{"formula": "Co-Fe compound CoFe", "sg": "Cmmm", "xc": "DFT-PBE", "net magnetization [μB/atom]": 2.16, "expt.": "CoFe (CsCl type (B2), Pm-3m): saturation moment per atom 2.35 μB (atomically ordered)"}
{"formula": "FeNi₂Cl₆ (iron nickel chloride)", "case": "2D sheet", "xc": "DFT-PBEsol", "net magnetization [μB/atom]": 0.89}
{"formula": "Be-Mn-Au-Hg compound Be₃MnAu₃Hg", "sg": "R3", "xc": "DFT-PBE", "net magnetization [μB/atom]": 0.00}
{"formula": "MgCo2O3", "sg": "Cmc21", "xc": "DFT-r2SCAN", "net magnetization [μB/atom]": 1.00}
{"formula": "HfTiFe2H2", "sg": "Amm2", "xc": "PBE+rVV10L", "net magnetization [μB/atom]": 0.08}
{"formula": "Fe3CoB2", "sg": "Fmm2", "xc": "DFT-PBEsol", "net magnetization [μB/atom]": 0.99}
{"formula": "Ti-Co compound TiCo", "sg": "Pm-3m", "case": "at 8 GPa", "xc": "DFT-r2SCAN", "remark": "doubtful", "net magnetization [μB/atom]": 0.45}
{"formula": "Co-Fe compound Co₃Fe", "sg": "P4/mmm", "case": "on the lattice of Pt3Fe", "xc": "DFT-r2SCAN", "net magnetization [μB/atom]": 1.44}
{"formula": "SrMgVO4", "sg": "I4mm", "case": "at 10 GPa", "xc": "optB88-vdW", "net magnetization [μB/atom]": 0.12}
{"formula": "LiVF₃ (lithium vanadium fluoride)", "sg": "R-3", "case": "-0.5% biaxial strain in the (0001) plane", "xc": "WC", "net magnetization [μB/atom]": 0.00}
{"formula": "K₂Mn₃Ge₅O₁₄", "sg": "P-1", "xc": "PBE+U", "net magnetization [μB/atom]": 0.21}
{"formula": "ErS₂ (erbium sulfide)", "sg": "P4/nmm", "xc": "DFT-r2SCAN", "net magnetization [μB/atom]": 0.97}
{"formula": "TiV3O8", "sg": "P2/m", "case": "+1% biaxial strain in the (001) plane", "xc": "DFT-PBEsol", "net magnetization [μB/atom]": 0.25}
{"formula": "Mn4GaAlB4", "sg": "C2/m", "case": "+1% biaxial strain in the (010) plane", "xc": "DFT (LDA)", "net magnetization [μB/atom]": 0.12}
{"formula": "Rb₂CrF₆ (rubidium chromium fluoride)", "sg": "Fm-3m", "case": "+1% biaxial strain in the (001) plane", "xc": "DFT-PBEsol", "net magnetization [μB/atom]": 0.22}
{"formula": "Fe-Cu compound Fe₅Cu₃", "sg": "I4/mmm", "xc": "DFT-PBE", "net magnetization [μB/atom]": 1.60}